Simulation summary

According to r2SCAN+rVV10, orthorhombic AgInS$_{2}$ has a theoretical density of 4.91 g cm⁻³, a formation energy with respect to competing phases of -9 meV/atom and a cohesive energy of 3.55 eV/atom. Measurements on AgInS2 (chalcopyrite, I-42d) find a density of 5 g/cm³ (X-ray).
According to r2SCAN+U, K$_{2}$BiNi$_{3}$O$_{8}$ in #14 has a theoretical density of 4.97 g cm⁻³ and a formation energy with respect to competing phases of 48 meV/atom.
At the r2SCAN+U level, FeWO$_{3}$N in #2 shows a theoretical density of 7.71 g cm⁻³ and a formation energy with respect to competing phases of 123 meV/atom.
According to HSE, Sn3GeSe4 in Pm has a calculated VBM–CBM gap of 0.9 eV.
At the r2SCAN+U level, LiZnCr(PO$_{4}$)$_{2}$ in #143 (remark: the magnetic order is undecided) shows a highest magnetic moment on any atom of 2.44 Bohr magnetons, a saturation magnetic polarisation J$_{s}$ of 0.24 T and an energy of the lowest non-ferromagnetic order relative to the ferromagnetic state of 0.0 meV per magnetic atom.
At the Boltzmann equation in r2SCAN, with Mg's mass set to 9 level, MgZn$_{3}$S$_{4}$ in #215 (temperature: 300, mass of: Mg, mass: 9.0) shows a share of κ$_{lat}$ due to interband phonon tunnelling at 300 K (r2SCAN, Boltzmann equation, mass substitution on one element) of 1.17 %, a Γ$_{4ph}$/Γ$_{total}$ of heat-carrying phonons at 300 K (r2SCAN, BTE, mass of one element changed) of 10.4 %, a Λ$_{50}$ at 300 K (phonon BTE, r2SCAN, mass of one element changed) of 277.2 nm, an a-axis lattice thermal conductivity κ$_{lat}$ at 300 K with mass substitution on one element (r2SCAN, phonon BTE) of 17.06 W/m·K, a κ$_{L}$ along b at 300 K (r2SCAN, phonon BTE, modified mass for one element) of 17.06 W/m·K and a phonon thermal conductivity in the c direction at 300 K from the BTE with r2SCAN force constants and one element assigned a different mass of 17.06 W/m·K.
At the r2SCAN with the coupling to phonons level, LiCdIn2 in P4/mmm (spin-orbit: if heavy) shows a γ (r2SCAN, with SOC correction if any) of 4.84 mJ/(mol K²).
According to r²SCAN, Si4TeO11 in R-3c has a formation enthalpy of -2.5 eV/atom.
At the r²SCAN level, the (100) surface plane of HgZnI$_{4}$ in #110 shows an ionisation energy of 6.3 eV.
At the r²SCAN level, CdZnS$_{4}$ in #14 shows a formation enthalpy of -0.5 eV/atom.
According to a fit to the RPA's screening (on r2SCAN's bands), ZnGaGeN$_{3}$ in #8 has a screening parameter μ of 1.43 Å⁻¹.
At the r²SCAN level, Zn2SiO4 in Pnma shows a static dielectric constant κ of 11. When Zn2SiO4 (willemite) is measured, the static permittivity is 6.6 (ceramic, millimeter-wave frequency).
At the r2SCAN+rVV10 level, Cu$_{3}$GeS$_{4}$ in #215 shows a theoretical density of 4.58 g cm⁻³, a formation energy with respect to competing phases of 7 meV/atom, a cohesive energy of 4.02 eV/atom and a D(E$_{F}$) of 0.60 per eV per atom.
At the r2SCAN+D4 level, HfBi in P4/nmm shows a formation enthalpy of -0.2 eV/atom.
At the r²SCAN level, the (331) surface of Fe2Al3Si in Fd-3m shows a γ$_{surf}$ of 1.7 J m-2.
According to DD-r2SCANH, CoAl(BO$_{3}$)$_{2}$ in #14 has a bandgap difference (lowest direct − fundamental, DD-r2SCANH) of 0.14 eV.
At the r²SCAN level, LaSiAsP$_{2}$ in #33 shows a net magnetic moment μ of 0.0 Bohr magnetons per atom.
According to r²SCAN, KMoS in #176 has a formation enthalpy of -0.7 eV/atom.
According to r2SCAN+rVV10, CsSnH$_{3}$ in #160 has a net magnetic moment μ of 0.0 Bohr magnetons per atom.
At the Boltzmann equation in the hybrid HSE06 level, NaCuO2 in Pnnm (temperature: 300) shows an average lattice thermal conductivity at 300 K from the Boltzmann transport equation (HSE06) of 13.67 W/m·K, a lattice thermal conductivity along the least conductive direction at 300 K (BTE, HSE06) of 3.18 W/m·K, a κ$_{L}$ anisotropy (max/min) at 300 K from the HSE06 phonon BTE of 10.36, a mean relative phonon linewidth at 300 K (BTE, HSE06) of 2.68 % and a proportion of lattice thermal conductivity due to interband phonon tunnelling at 300 K (Boltzmann transport, HSE06) of 2.08 %.
At the r²SCAN level, NaLi$_{11}$Ag$_{6}$BiSb$_{5}$ in #115 shows a theoretical density of 5.81 g cm⁻³, a formation energy with respect to competing phases of 17 meV/atom and a cohesive energy of 2.59 eV/atom.
According to r²SCAN, HgInSbTe in I212121 has an atomic volume of 36 A^3/atom.
According to r²SCAN, BeWO(PO4)2 in P2/c has an atomic volume of 12 A^3/atom.
At the r²SCAN level, SnNb$_{3}$O$_{8}$ in #47 shows a spin polarization of the current (negative for minority spin) of 0.00 %, an ω$_{p}$,min over all directions of 2.29 eV, a plasma frequency maximized over polarization directions of 5.32 eV, an electron mean free path–resistivity product λρ_0 of 16.5 10⁻¹⁶ Ω m², a ρ × λ (best axis) of 8.3 10⁻¹⁶ Ω m² and a ρ × λ (worst-case axis) of 39.3 10⁻¹⁶ Ω m².